Calculations on an O atom (bonded to 1 Ga and 2 Zn; 3.06 Å from the defect) at interstitial H (charge -1; as H on metal; nearest metals Ga at 1.6 Å, Zn at 3.1 Å, Zn at 3.2 Å, Ga at 3.2 Å and Zn at 3.3 Å) in low-density a-InGaZnO₄ model with ρ = 5.24 g·cm⁻³ with LAK on r2SCAN geometries (remark: such values missed their lab check; a learned potential made the glass; usually not the lowest form at this charge) yield an oxygen-17 quadrupolar coupling C_Q of 5.46 MHz.